Calculated properties

| Compound | Symmetry | System | Functional | Result |
|---|---|---|---|---|
| orthorhombic ZnSr<sub>2</sub>O<sub>3</sub> | Pnma | p-type conduction | HSE06+SOC | S (600 K, doping 1e+18 cm⁻³) 763 μV K⁻¹; S (600 K, doping 1e+19 cm⁻³) 565 μV K⁻¹; S (600 K, doping 1e+20 cm⁻³) 368 μV K⁻¹; S (600 K, doping 1e+21 cm⁻³) 184 μV K⁻¹ |
| rhombohedral PbCs<sub>4</sub>Cl<sub>6</sub> | R-3c | - | r2SCAN and r2SCAN+rVV10 | optical dielectric constant 2.76; ionic dielectric constant 4.36; refractive index 1.66; birefringence Δn 0.015; optical reflectivity at photon energies below E<sub>g</sub> 0.062; electronic polarizability volume 35.9 Å³ per formula unit |
| monoclinic ScCuS<sub>2</sub> | C2/m | at a temperature of 300 K | r2SCAN | a-axis lattice thermal conductivity of a single 100 nm grain 1.8 W/m-K; intragranular κ<sub>lat</sub> along the b axis (grain size 100 nm) 2.8 W/m-K; c-axis κ<sub>ph</sub> within one 100 nm crystallite 1.7 W/m-K |
| cubic CdTb | Pm-3m | - | r2SCAN | absolute Raman scattering efficiency of the strongest line 0 ×10⁻⁹ per cm per sr; total Raman scattering efficiency S 0 ×10⁻⁹ per cm per sr |